Calculated properties

Crystal  Symmetry  System  Theory  Calculated smallest direct gap [eV]  lab value
TiSiO4  Cmmm  -  GW (G0W0@HSE06)  3.299  -
GeHfMg₂O₆  R3, no. 146  -  MN12-SX  5.928  -
Al7PAs2Sb4  R3m  at 4 GPa  GW (G0W0@PBEsol)  1.274  -
Br₃CdNa  R3̄, no. 148  -  HSE06  4.335  -
cinnabar (mercury sulfide)  P3₂21, no. 154  -  DD-r2SCANH  2.767  band gap = 2.1 eV (red form)
PbSSeSn  Pm, no. 6  -  GLLB-SC  1.603  -
Ga₂Ru  Fddd, no. 70  -  HSE06  1.534  -
AgCsNa₂O₂  I4/mmm, no. 139  -  MS0  2.736  -
Cd₃S₄Se₂Sn₃  C2/m, no. 12  on the lattice of Pb3Sn3S4Se2  PBEsol  0.494  -
Br₃Cd₃Sb  Pm, no. 6  on the lattice of Cd3SbI3  HSE06  1.114  -
wolframite-type ScTaO4  P2/c  +2.4% uniaxial strain along [010]  M06-HF  12.72  -
HfZr2S5Te  P1  +1% biaxial strain in the (001) plane  LC-ωPBE  6.566  -